Calculated properties

According to LAK on r²SCAN geometries, an O atom (bonded to 2 In and 1 Ga; 3.78 Å from the defect) at interstitial H (charge -1; as H on metal; nearest metals In at 1.7 Å, Zn at 2.8 Å, Ga at 3.6 Å and Ga at 3.8 Å) in low-density amorphous structure of InGaZnO₄ at 4.75 grams per cubic centimetre (remark: such values missed their lab check; a learned potential made the glass; usually not the lowest form at this charge) has a ¹⁷O QCC (C_Q) of 4.08 MHz.